DFT results

## gallium nitride, Sr_{Ga}, direction-averaged, defect charge -1, carrier-phonon scattering not included
r²SCAN + T-matrix and Boltzmann transport results
remark: this method missed its lab check on dopants that give free carriers; the defect's scattering is probably a little low
lattice thermal conductivity (LTC) with 1 × 10^17 defects/cm^3 at T = 300 K: 239 W/(m·K)
phonon thermal conductivity at 300 K and a defect density of 1 × 10¹⁸ cm⁻³: 231 W/(m·K)
lattice thermal conductivity at 300 K for a defect concentration of 1 × 10¹⁹ cm⁻³: 191 W/(m·K)
lattice heat conductivity for 1 × 10²⁰ defects per cubic centimetre at 300 K: 98.9 W/(m·K)
κph (T = 300 K, n_def = 1 × 10²¹ cm⁻³): 31.4 W/(m·K)